- freestanding ZrO2 membrane with (010) faces and 2 cation layers, derived from the polar oIII polymorph (Pca2_1), polar axis c, with 2 H2O taken up on each face per 27 Å² cell: HSE06 on r2SCAN+rVV10 geometries (remark: not checked against measurements; sensitive to the arrangement of H) magnitude of the vacuum potential step across the slab 0.00 eV
- Pbcn HfO2 (111) slab in vacuum (5 cation layers), indexed on a 4.9 × 5.7 × 5.2 Å cell, with 2 H2O taken up on each face per 48 Å² cell: r2SCAN on r2SCAN+rVV10 geometries (remark: not checked against measurements; sensitive to the arrangement of H) magnitude of the vacuum potential step across the slab 0.00 eV